First-principles data

- pristine Cu(111) after an uptake of 4.6 Br atoms nm⁻², recoil ejection of CuBr from the surface, CuBr kicked as a unit along the outward surface normal, shared ligands included, bound by 9 Cu-Cu and 2 Br-Cu bonds, Cu 2.02 Å below the topmost atom, 0.66 nm² supercell, T = 0 K, one 5.127 eV recoil trajectory: r2SCAN molecular dynamics CuBr restoring force (t = 22.05 fs) 1.65 eV/Å, CuBr restoring force (t = 43.8 fs) 1.65 eV/Å, CuBr restoring force (t = 66.62 fs) 1.68 eV/Å, CuBr restoring force (t = 93.24 fs) 1.57 eV/Å, CuBr restoring force (t = 128.9 fs) 1.39 eV/Å, CuBr restoring force (t = 168.9 fs) 1.09 eV/Å